Calculated properties

[r²SCAN] NaWF6 (Fm-3m) (remark: doubtful: a missing or small moment may come from starting with too little spin, or none): energy of formation = -2.8 eV/atom; vs experiment: NaWF6 (phase not stated): formation enthalpy -2211 kJ/mol (single crystal)
[PET-OMAD-S (machine-learned potential)] Sn3InN (Pm-3m): shear modulus (Hill average) = 3.45 GPa, Young's modulus (Hill average) = 10.17 GPa, elastic constant C11 = 66.78 GPa, elastic constant C12 = 63.21 GPa, elastic constant C44 = 5.35 GPa, Poisson's ratio (Hill average) = 0.474
[HSE] GaB₄N₃P₂ (R3m, rhombohedral): calculated smallest direct gap = 1.714 eV, median energy of the optical transitions = 8.548 eV
[LDA] Al₆Si₅ (R3̄c, rhombohedral), +2% axial strain in the [0001] direction: hole mass (harmonic mean over directions) = 0.333 m_e, energy relative to the unstrained cell = 3.394 meV/atom, uniaxial stress, positive in tension = 2.909 GPa
[SCAN+rVV10] AgAlPbSe4 (I-4): mean electron mass = 0.15 m_e
[PET-OMat-S (machine-learned potential)] YIn₂Ga₆ (P6/mmm, hexagonal): shear modulus (Hill average) = 9.84 GPa, Young's modulus (Hill average) = 27.61 GPa, elastic constant C11 = 70.63 GPa, elastic constant C12 = 51.06 GPa, elastic constant C13 = 34.02 GPa, elastic constant C33 = 57.34 GPa
[CHGNet 0.3.0 (machine-learned potential)] Mn₄FeRu₃Ni₄Ga₄ (P4̄3m, cubic), +0.75% axial strain in the [111] direction: energy relative to the unstrained cell = -0.114 meV/atom, uniaxial stress, positive in tension = 0.599 GPa
[r²SCAN] ordered RbTe₀.₇₅Se₀.₂₅ (Pm, monoclinic): hole mass (harmonic mean over directions) = 0.679 m_e
[r²SCAN+D3(BJ)-ATM] C₁₂H₈O₄S₄ (C222₁, orthorhombic), (001) in-plane biaxial strain of +1.2%: mean electron mass = 1.93 m_e
[vdW-DF-cx] Ga₂AlB₂As₅ (Cm, monoclinic), (010) in-plane biaxial strain of -0.5%: calculated smallest direct gap = 0.489 eV
[rev-vdW-DF2] GaAl2Se3 (C2/m): calculated smallest direct gap = 1.589 eV
[SCAN] RuNiGeSi (P2₁, monoclinic) (remark: doubtful: the average over energy may be far from the value at the Fermi level itself, and can even change the other way): density of states within about 0.2 eV of the Fermi level = 0.200 states/eV per atom
[GLLB-SC] HgTl2PbBr4 (C2/m): hole mass (harmonic mean over directions) = 0.597 m_e
[MACE-MPA-0 (machine-learned potential)] VWTi₂C₄ (R3̄m, rhombohedral): shear modulus (Hill average) = 187.2 GPa, Young's modulus (Hill average) = 469.0 GPa, elastic constant C11 = 576.5 GPa, elastic constant C12 = 189.0 GPa, elastic constant C13 = 213.0 GPa, elastic constant C33 = 468.8 GPa
[r²SCAN] MgCd₃ZnS₃Se₂ (P1, triclinic), 45% unlike-species pairs, P1 ordering: energy of formation = -1.0 eV/atom
[TASK] Ag₃SeO₃F₃ (R3, rhombohedral): density of states within about 0.2 eV of the Fermi level = 0.815 states/eV per atom
[GAM] HfRuRhIn (P4̄3m, cubic): energy of formation = -0.7 eV/atom
[r²SCAN] Zr₃Nb₃Ir₂ (Pmm2, orthorhombic): density of states within about 0.2 eV of the Fermi level = 0.816 states/eV per atom, shear modulus (Hill average) = 62.27 GPa, Young's modulus (Hill average) = 168.0 GPa, Poisson's ratio (Hill average) = 0.349, longitudinal speed of sound in a polycrystal = 5.026 km/s, transverse speed of sound in a polycrystal = 2.420 km/s
[PBEsol+DMFT] Ti2Mn2Ir2GaAl (P-4m2), on the lattice of Ti2Mn2Co2GaAl: largest lasting moment of a d shell in the paramagnet = 0.888 μB, largest instantaneous moment of a d shell = 2.007 μB, mass enhancement of the quasiparticles = 1.721
[GGA-PBEsol] zinc(II) chloride, atomically thin sheet, ε_biax = -0.75% in plane: ionization energy = 7.7 eV
[WC] SrMg₂Hg₂ (I4/mmm, tetragonal), (100) in-plane biaxial strain of +2.4% (remark: doubtful: the k-mesh, or the interpolation on it, may be too coarse): density of states within about 0.2 eV of the Fermi level = 0.559 states/eV per atom
[r²SCAN+rVV10] Ta₂VSiC₄ (P3m1, trigonal): density of states within about 0.2 eV of the Fermi level = 0.288 states/eV per atom
[r²SCAN] Lu₂Mo₂C₃ (C2/m, monoclinic), (001) in-plane biaxial strain of +1.5%: longest distance from Lu to its first shell of neighbours = 2.565 Å, strain normal to the (001) plane = -0.980 %
[GGA-PBEsol] Cd7ZnSeTe7 (R3m), +1% biaxial strain in the (0001) plane: calculated band gap = 0.4 eV
[HSE] zirconium(III) nitride (P6̄2m, hexagonal): density of states within about 0.2 eV of the Fermi level = 0.438 states/eV per atom
[mBEEF] PbMnZnF6 (P312): net moment = 0.6 μB/atom
[rSCAN] YZr2Rh4Zn (R-3m): density of states within about 0.2 eV of the Fermi level = 0.660 states/eV per atom
[LDA] TiRuPt₂Si₅ (P3m1, trigonal) (remark: doubtful: it includes the strain energy of another functional's geometry): energy of formation = -0.6 eV/atom
[HSE] oxovanadium(V) phosphate (C2/c, monoclinic): calculated smallest direct gap = 2.431 eV, shear modulus (Hill average) = 64.63 GPa, Young's modulus (Hill average) = 158.4 GPa, energy relative to the P4/nmm structure = 85.91 meV/atom, Poisson's ratio (Hill average) = 0.225, longitudinal speed of sound in a polycrystal = 7.325 km/s
[r²SCAN] Ti₃Ni₂Zn (P4/mmm, tetragonal): lattice constant a = 3.024 Å, lattice constant c = 9.179 Å, density = 6.455 g/cm³, mean distance to the nearest neighbour = 2.607 Å, shortest distance from Ni to its first shell of neighbours = 2.583 Å, longest distance from Ni to its first shell of neighbours = 3.115 Å
[B3LYP] trigonal silver fulminate (AgNCO) (R-3): calculated smallest direct gap = 4.643 eV
[r²SCAN] InGa4P4Sb (Cm): calculated smallest direct gap = 1.064 eV